First-principles data

Crystal; Space group; Method; Remark; Result
EuAs2O4I; #123; DFT (PBEsol); -; "density ρ 6.543 g/cc; mean NN distance 2.249 Å; lattice constant a 3.679 Å; lattice constant c 9.238 Å; ⟨d⟩ from the As site to its 4 NNs 2.029 Å"
Zn6CdPbSe8; #111; hybrid DFT (HSE06); -; computed direct gap Eg,dir 2.042 eV
CuSi2; #225; MACE-MPA-0 (machine-learned potential); without LO-TO splitting; highest phonon wavenumber at q = 0 (without LO–TO splitting) 191 cm-1
MoTa2N3; #190; hybrid DFT (HSE06); -; computed energy band gap 0.00 eV